Compound & Symmetry & System & Functional & Remark & Result \\
\hline
Si(100)-(2×1), with one Cl on each dimer atom & - & etch step (*Si)2(*SiCl)CCl → the surface without it + CCl2(g) (CCl2 leaving, with its neighbour's Cl; C in place of the reacting Si atom), 1.18 nm² cell & r²SCAN+rVV10 & its k-points omit Γ, so the gap may be too wide & calculated thin-slab energy gap before the reaction step, taking surface states into account 1.45 eV \\
Mn in place of Si at the coincidence-lattice heterointerface of C54 TiSi$_{2}$(001) and Ti-terminated TiN(111) & - & substituting for Si 1.1 Å from the interface plane, one solute atom per 1.38 nm², matched at 7:19 surface cells, rotated by 4.2°, TiN strained by -3.1% and -3.6%, with a the shortest axis and c the longest & r2SCAN & not checked against measurements; an idealized interface, with no sites tried inside the TiN; may depend strongly on the coverage; the host has moments that may be an artifact; the interface was relaxed in a higher electronic state & segregation energy relative to a substitutional site in bulk TiSi$_{2}$ (negative = favorable segregation) -0.88 eV \\
non-crystalline Ga-Zn oxide of metal composition Ga:Zn = 2:1 & - & O atom (bonded to 2 Ga and 1 Zn; 3.70 Å from the defect) at an O vacancy (charge 0; the missing O was bonded to 3 Ga; nearest metals Ga at 1.6 Å, Ga at 1.7 Å, Zn at 3.4 Å, Zn at 3.4 Å and Ga at 3.5 Å) & HSE06 on r²SCAN geometries & such values missed their lab check; a learned potential made the glass; includes a lasting rearrangement of the glass & nuclear quadrupole coupling constant C_Q of ¹⁷O 6.13 MHz \\
gas-phase reaction InMe3 + HF → InMe2F + CH4 & - & - & transition-state theory on CCSD(T)//PBE0-D3(BJ) & not checked against measurements; the barrier from the reactants' complex may be much higher & log10(k′/s⁻¹), with k′ the pseudo-first-order rate constant at 100 Pa co-reactant and 200 °C 1.7; log10(k′/s⁻¹), with k′ the pseudo-first-order rate constant at 100 Pa co-reactant and 300 °C 1.9; log10(k′/s⁻¹), with k′ the pseudo-first-order rate constant at 100 Pa co-reactant and 400 °C 2.1 \\
*SiH(CH$_{3}$)$_{3}$ → *Si(CH$_{3}$)$_{3}$ + *H over Pt(111) & - & - & r²SCAN+rVV10//rev-vdW-DF2 & the same calculation in rev-vdW-DF2 missed its lab check; the path may rise further; it probably has a faster way to split; only an estimate, as no saddle converged & forward barrier E$_{a}$,fwd, referenced to the adsorbed reactant 0.43 eV; transition-state energy relative to the gas-phase reactant -0.22 eV \\
amorphous InGaZnO_x (In/Ga/Zn molar ratio 10/1/1) & - & O atom (bonded to 2 In and 1 Ga; 3.57 Å from the defect) at an O vacancy with one H 2.5 Å away (charge -1; as H on metal; the missing O was bonded to 3 In and 1 Ga; the metals nearest to the vacant site are Ga at 1.6 Å, In at 2.1 Å, In at 2.2 Å, In at 2.4 Å and In at 3.6 Å) & r2SCAN & such values missed their lab check; a learned potential made the glass; the structure isn't a minimum in HSE06; metals trap two of the electrons, and in HSE06 such forms are almost never as stable as charge +1 & nuclear quadrupole coupling constant C_Q of ¹⁷O -4.97 MHz; asymmetry parameter of the nuclear quadrupole interaction 0.62 \\
gallium interstitial in amorphous TaN & - & relaxed from the largest voids, mean over sites & PBEsol on r²SCAN geometries & the same calculation in r2SCAN missed its lab check; a learned potential made the glass; the glass settled further at some sites; an estimate, as the glass settled further at some sites; single hops understate the barrier to diffusion & solution energy at the easiest hop's saddle against bulk Ga 2.72 eV \\
alpha-Al2O3 & R-3c & Ca on Al's site next to Si on Al's site, charge +1, spin 1/2, about C1 symmetry, nucleus: O with 4 Al at 1.84 to 1.98 Å, 2.8 Å from the atom with the most spin & r²SCAN on HSE06 geometries & - & ¹⁷O nuclear quadrupole coupling e²Qq/h 2.01 MHz; net spin within the atom's Voronoi cell 0.029 electrons \\
N dangling bond backed by two Si and one Ga, with the N replaced by O, near the Si$_{3}$N$_{4}$/polar GaN interfaces & - & 1.4 Å into the amorphous Si3N4 from interface 1, the Ga face, (0001), of GaN against Si3N4 & r2SCAN & one site in one model; one charge is only metastable; the glass itself may hold the carrier; the defect moves or rebonds away from this site; the carrier is trapped on other atoms nearby; the same calculation in HSE06 missed its lab check & defect transition level (+1/0) above E$_{V}$ of GaN 0.46 eV \\
hydroxylated rutile SnO2(110), with 4.7 terminal OH and 4.7 bridging OH per nm² & - & reaction O-H* + SnBr4 → O-SnBr3* + HBr (first ligand exchange), 1.29 nm² cell & transition-state theory on r²SCAN+rVV10 & this method missed its lab check on barriers; a lower path may exist; sensitive to the slab's thickness & log₁₀ of the first-order rate constant for reaction from the adsorbed state, in s⁻¹, at 300 °C 3.3; log₁₀ of the first-order rate constant for reaction from the adsorbed state, in s⁻¹, at 400 °C 4.7 \\
Ru1 Ti1 & No. 221 & nitrogen trapped by the ruthenium vacancy, N next to 1 Ru and 4 Ti & r2SCAN & rough, from a coarse k-mesh & Ω$_{rel}$ 0.0 Å^3 \\
CH$_{2}$CO(ads) → CH$_{2}$(ads) + CO(ads) on mixed-terminated (Al/Ru) RuAl(110) & - & - & rev-vdW-DF2 & this method missed its lab check; the saddle is mainly another motion than the bond's breaking & forward barrier E$_{a}$,fwd, referenced to the adsorbed reactant 0.64 eV; transition-state energy relative to the gas-phase reactant -1.49 eV \\
wurtzite aluminum nitride & - & Ru$_{\mathrm{Al}}$, charge 0, spin 1/2, about C1 symmetry, nucleus: N with 3 Al at 1.84 to 1.88 Å and 1 Ru at 2.02 Å, 2.02 Å from the atom with the most spin, the higher in isotropic coupling's size of 2 such & r²SCAN on HSE06 geometries & - & ¹⁴N quadrupole coupling constant e²qQ/h -0.89 MHz; net spin within the atom's Voronoi cell 0.070 electrons \\
zinc-blende gallium(III) arsenide & - & Pt$_{\mathrm{Ga}}$, charge -2, spin 1/2, about Cs symmetry, nucleus: Ga with 4 As at 2.44 to 2.48 Å, 4.02 Å from the atom with the most spin, mean of 2 alike & PBEsol on HSE06 geometries & the isotropic part lacks core polarization & ⁶⁹Ga isotropic hyperfine coupling 47.7 MHz; b(⁶⁹Ga) (axial hf term, A∥ = a + 2b) 3.09 MHz \\
Ge dangling bond (backed by two Si and one Ge) with added OH near the interface of SiO2 on relaxed Si0.25Ge0.75(001) & - & 1.4 Å into the Si0.25Ge0.75 from interface 1 & HISS & one site in one model; shallow levels aren't counted; a lower structure may be missing; its depth differs with its charge & sole stable charge state within the Si$_{0.25}$Ge$_{0.75}$ band gap 0.00 e \\
non-crystalline In-Ga oxide of metal composition In:Ga = 3:1 & - & Ga atom (neighbours O at 1.83, 1.87 and 1.96 Å; H at 1.53 Å; nearest metal In at 3.04 Å; 1.53 Å from the defect) at an O vacancy holding two H (charge 0; as two H on metals; the missing O was bonded to 2 In and 2 Ga; nearest metals Ga at 1.8 Å, In at 2.3 Å, Ga at 2.5 Å, In at 2.6 Å and Ga at 3.5 Å) & LAK ΔSCF on r²SCAN geometries & not checked against measurements; a learned potential made the glass & ΔBE(Ga 2p) relative to the Ga mean in the defect-free film -0.37 eV \\